Simulation summary

Calculations on SrIrGeSb2 in I4mm with r2SCAN yield a volume per atom of 24.0 Å^3/atom. With r2SCAN, we obtain for Hf$_{2}$GeH in #140 a compression modulus of 153 GPa. Calculations on Cs2NaCrF5 in I4/mmm with r2SCAN+U+rVV10 yield a volume per atom of 18.0 Å^3/atom. Calculations on Li2MgTiO4 in P4/nmm with PBE yield a mass per unit volume of 3.43 g/cm3, an energy above the convex hull of competing phases of 26 meV atom⁻¹ and a cohesive energy (E$_{coh}$) of 5.44 eV atom⁻¹. Calculations on Ba2 Cr1 O6 Ru1 in #166 with r2SCAN yield a theoretical minimum direct band gap of 0.91 eV. With r2SCAN, we obtain for Ca2Fe3As4 in P2/c a magnetic moment of 0.26 Bohr magnetons per atom. Calculations on BaMnCl$_{4}$ in #36 with r2SCAN+U+rVV10 fit to orders, mean field yield a mean-field Néel temperature T_N from energy mapping of 90 K. Calculations on Co$_{3}$Si in #194 with PBEsol yield an E$_{f}$ of -0.35 eV atom⁻¹.